Calculated properties

compound; symmetry; method; remark; result
In6N2PAs3; P3m1; MACE-MPA-0 (machine-learned potential); without LO-TO splitting; highest zone-center phonon 518 cm-1
La2AlNiO6; C2/m; PBEsol; -; "density of states within about 0.4 eV of the Fermi level 0.145 states/eV per atom; spin polarisation near the Fermi level 82.67 %; highest zone-centre vibration of the computed cell 713.2 cm⁻¹; largest spin moment on one atom 0.752 μB"
BaPtCuGe2; I-4m2; r2SCAN; -; volume 21.6 Å³/atom
ordered KIn0.5Ga0.5H2; Amm2; r2SCAN; -; formation energy -0.26 eV/atom